First-principles data

Calculations on tetragonal LiCu2BiS4 in I-42m with DFT-r2SCAN yield a volume of 20.9 Å³ per atom.
Calculations on tetragonal Zr2Ir2BiSb in P-4m2 with DFT-HSE06 yield a volume of 21.4 Å³ per atom.
With HSEsol, we obtain for tetragonal HfTiNbCu in P4mm a volume of 16.8 Å³ per atom.
With DFT-PBEsol, we obtain for PdSnSb2 in Cmmm a volume of 24.1 Å³ per atom.